First-principles data

H4Pb2CuO4Br2 (P4mm) by SevenNet-l3i5 (machine-learned potential) => bulk modulus B_0 27 GPa
antiperovskite Yb3AlC (Pm-3m) by DFT-PBEsol => longitudinal wave velocity of the polycrystalline aggregate 2.742 km/s, S-wave velocity of the polycrystalline material 1.189 km/s, Debye temperature Θ_D from the average sound velocity 139.2 K
Ta5Au (C2/m) by DFT-HSE06 => electronic density of states near the Fermi level (within about 0.2 eV) 0.581 states/eV per atom
Cr2Ta2C3 (C2/m) by DFT-HSE06 => bulk modulus B_0 277 GPa